* single gas-phase pair of neutral O and Hf atoms, lowest-lying state found, taken as positive with the positive pole at Hf: scalar-relativistic r2SCAN electric dipole moment at an internuclear distance of 0.2 Å 1.28 D, electric dipole moment at an internuclear distance of 0.25 Å 1.35 D, electric dipole moment at an internuclear distance of 0.3 Å 0.99 D, electric dipole moment at an internuclear distance of 0.35 Å -0.31 D, electric dipole moment at an internuclear distance of 0.4 Å -1.07 D, electric dipole moment at an internuclear distance of 0.45 Å -0.67 D
* antipolar o-Hf0.5Zr0.5O2 (Pbca) with 12.5% Dy cation substitution compensated by 3.12% vacancies on the O sublattice, cell and ions relaxed to zero stress, single Hf14Zr14Dy4O62 SQS cell: r2SCAN (remark: not checked against measurements; 4f levels left out) computed band gap (counting any defect levels) 4.23 eV
* splitting of CH3CCHCC* into co-products CH3CCH* and C2* on the (321) face of molybdenum: RPBE//rev-vdW-DF2 (remark: the barrier may be far too high, as the path may not begin at the reactant's lowest pose) ETS − EIS, with the adsorbed reactant as initial state 0.93 eV
* Al-site Cu at the [1-10] symmetric tilt Σ3 (112) grain boundary in CsCl-type RuAl, one impurity atom per 0.87 nm²: RPBE (remark: not checked against measurements; a lower, rearranged form isn't counted) Rice-Wang strengthening energy per solute atom (positive = strengthening, negative = embrittling), solute in its most stable site on either fracture surface -0.24 eV
* SiH3(NiPr2) on the fluorinated (001) surface of monoclinic HfO2 carrying 7.6 bridging F atoms per nm², molecularly adsorbed at 0.95 per nm²: r2SCAN+rVV10 (remark: one of several forms of this termination; the surface is metastable, as it has a lower form) adsorbate net charge from Bader analysis 0.10 e, adsorbate-induced shift of the vacuum level -0.74 eV
* wurtzite AlN with Si on 6.25% of the cation sites and compensating vacancies on 2.08% of the cation sites, (0001) film at -3% biaxial strain, one quasi-random Al44Si3N48 cell: r2SCAN+rVV10 (remark: not checked against measurements) static dielectric constant in the c-plane, strain-clamped 7.54, ε∥(0) for E ∥ c at fixed strain 8.83
* a 5-layer stack of WSe2 in AbA CaC BcB CbC BcB stacking, sites lettered from the bottom, anions in capitals: optB86b-vdW (remark: not checked against measurements) in-plane lattice constant held at the single-layer value 3.297 Å, interlayer binding energy per interface 25.13 meV/Å², electrostatic potential of the top vacuum region relative to the bottom one 101.5 mV, vertical 2D polarization (up is positive) 0.899 pC/m
* bare TiN(100) surface, reaction BuCCH → C6H9* + H* (by C-H scission, on the surface's metal atoms; BuCCH = 1-hexyne), 1.16 nm² surface unit cell: r2SCAN+rVV10 (remark: not checked against measurements) reaction energy before product desorption, relative to the separated reactants, with the surface annealed -0.65 eV
* [FeF(H2O)5]⁺ + F⁻ ⇌ [FeF2(H2O)4] + H2O in water: PBE0-D3(BJ)/SMD//B3LYP-D4 with 12 explicit outer waters (remark: the same calculation in ωB97M-V/SMD missed its lab check; the method's mean absolute error on like measurements is 2.2 log units) log10 K_assoc at T = 25 °C 0.1
* β-Si3N4(10-10) with 0.8 HF/nm² adsorbed on the bare surface, reaction HF(g) → HF(surface, split or whole), surface unit cell of 1.32 nm²: r2SCAN+rVV10 (remark: not checked against measurements; a rebuilt layer, which a real surface needn't reach) mean energy of reaction for building up this coverage from zero -4.78 eV
* amorphous WO3 with an OH density of 4.1 nm⁻², as a model of native W oxide, MoOCl4 adsorbed, 1.46 nm² surface unit cell: r2SCAN+rVV10 (remark: not checked against measurements; one patch of a glass that a learned potential made) non-dissociative adsorption energy (negative if bound) -0.98 eV
* adsorbate-free Si(001)-(2x1), band of the twist of SiH2 bonded to two Si (mixed with the motion of the slab's own bonds; one mode per cell) at the reacting site after the step SiH2(g) → SiH2* (at the two atoms of one dimer (bare Si and bare Si)), 2.4 nm² supercell: r2SCAN+rVV10 (remark: the product may have lower forms) harmonic wavenumber 555 1/cm, harmonic wavenumber ν̃ of the deuterated analogue (D instead of H) 437 1/cm
* reaction RhF5* + AlH3F* → RhHF5* + AlH2F* on the Al/Rh-terminated RhAl(110) surface: r2SCAN+rVV10//rev-vdW-DF2 (remark: this method puts whole depositions too far uphill; the surface itself rearranges) reaction energy with each species adsorbed separately 1.64 eV
* amorphous In-Ga oxide (In:Ga = 1:1), O atom (bonded to 2 In and 1 Ga at 1.80 to 2.22 Å), defect-free, quenched sample 1: r2SCAN with semicore states (remark: such values missed their lab check; a learned potential made the glass) ¹⁷O C_Q 3.85 MHz
* amorphous In-Ga-Zn oxide (In:Ga:Zn = 3:1:1), Ga atom (bonded to 4 O; 2.69 Å from the defect) at an O vacancy holding two H (charge +2; as one H on metal and a hydroxyl; the missing O was bonded to 2 In and 2 Zn; nearest metals In at 2.0 Å, Zn at 2.2 Å, In at 2.4 Å, Zn at 2.7 Å and Zn at 3.1 Å): r2SCAN (remark: not checked against measurements; a learned potential made the glass; without the cell's charged background, about 0.2 eV higher per unit of positive charge; with the core hole its sign may differ) initial-state Ga 1s binding energy relative to the average for gallium in the defect-free film 0.06 eV, Ga 1s binding energy shift in the initial-state approximation, relative to the same atom without the defect 0.04 eV
* cation-codoped polar orthorhombic ZrO2 containing Zn (3.12% of cation sites) and Mo (3.12% of cation sites), fully relaxed, one Zr30ZnMoO64 special quasirandom structure (SQS), single-domain, x_1 along the long axis and x_3 along P, with P referenced to fluorite: r2SCAN+rVV10 frozen-ion piezoelectric constant e33 0.66 C/m², e33 − e33^(0), with e33^(0) the clamped-ion term -2.59 C/m², clamped-ion component C33 of the elastic tensor 423 GPa
* gas-phase dissociation AlMe2(OPh) → AlMe(OPh) + CH3: PBE0-D3(BJ)//ωB97X-D3(BJ) (remark: not checked against measurements) 0 K bond dissociation energy 3.41 eV
* gas-phase reaction Ru(EtCp)2 → Ru(EtCp) + EtCp: a collision-limit estimate on PBE0-D3(BJ) (remark: not checked against measurements) upper-limit estimate of log10(k∞ / s⁻¹) at T = 200 °C -40.7, upper-limit estimate of log10(k∞ / s⁻¹) at T = 300 °C -29.7, upper-limit estimate of log10(k∞ / s⁻¹) at T = 400 °C -22.0
* gaseous MoO2Br2, name: dibromodioxomolybdenum: binary-encounter-Bethe (BEB) theory on Hartree-Fock orbitals with an ωB97M-V threshold (remark: not checked against measurements; Hartree-Fock's electronic state may differ from DFT's) total electron ionization cross section at 12 eV 0.0937 Å², total electron ionization cross section at 15 eV 1.28 Å², total electron ionization cross section at 20 eV 4.22 Å², total electron ionization cross section at 30 eV 8.39 Å², total electron ionization cross section at 50 eV 11.9 Å², total electron ionization cross section at 70 eV 12.7 Å²
* bare W(110) surface, reaction Mo(CO)6 → Mo(CO)6* (between the inhibitors) at a full inhibitor layer of bis(dimethylamino)dimethylsilane (bound by SiMe2(NMe2)2 → SiC4H12N* + C2H6N*; 1.3 per nm²), cell footprint 1.48 nm², gas pressure set to 10 Pa: transition-state theory on rev-vdW-DF2//r2SCAN+rVV10 (remark: not checked against measurements; from a constrained structure, not a true saddle; the inhibitors move aside, over an unknown barrier; the top may be a constrained point on the way into the layer; with estimated vibrations) Arrhenius activation energy at 250 °C, relative to the adsorbed state 0.38 eV, log10 of the rate constant from the adsorbed state in s⁻¹ at 250 °C 6.7, log10 of the reverse rate constant in s⁻¹ at 250 °C -13.6, log10 of the probability of reaction per gas-surface collision at 250 °C -7.4
* originally bare rutile-type TiO2(110) slab with 5.2 O nm⁻² removed and 2 Cl added in place of each, surface unit cell of 1.15 nm²: r2SCAN+rVV10 (remark: a rebuilt layer, which a real surface needn't reach; sensitive to the slab's thickness) valence band maximum of the slab's upper half relative to vacuum -8.41 eV, conduction band minimum of the slab's upper half relative to vacuum -6.14 eV
* gas-phase reaction InEtCl2 → InHCl2 + C2H4: r2SCAN-D4//PBE0-D3(BJ) (remark: not checked against measurements) enthalpy of reaction at 298 K 119.5 kJ mol⁻¹
* the reaction AlHI2* → AlI2* + H* on Al/Ni-terminated NiAl(110): RPBE//rev-vdW-DF2 ETS − EIS, with the adsorbed reactant as initial state 0.06 eV, transition-state energy referenced to the vapour-phase reactant -1.20 eV
* Gd/Ta co-substituted anatase TiO2 with 1 Gd and 1 Ta on the Ti sublattice per 8 f.u., lowest-energy configuration found, zero stress, space group P1, axes of the ideal anatase cell with a ≤ b: LDA (remark: the same calculation in r2SCAN+rVV10 missed its lab check; the cell is polar, so this may be a frozen ferroelectric's response) soft-mode frequency (E ∥ a) 150 1/cm, soft TO mode frequency for E ∥ b 42 1/cm, wavenumber of the soft transverse optical phonon polarised along c 268 1/cm, Δε_soft/ε_ion along a 0.12, relative weight of the soft mode in the phonon part of the permittivity (E ∥ b) 0.14, relative contribution of the soft mode to the lattice dielectric constant along c 0.13